Simulation summary

According to DFT-r2SCAN, ordered Ge$_{0.25}$Si$_{0.75}$ (P$\bar{4}$m2, no. 115) has a volume of 21 Å³/atom.

According to DFT-r2SCAN, BaCaB4C4 (P4/nbm) has a volume of 12 Å³/atom.